Calculated properties

formula, space group, method, K_0 [GPa]
CsCuTeS3, P213, r2SCAN+rVV10, 16
Br2ClSc, C2/m, r2SCAN+D4, 19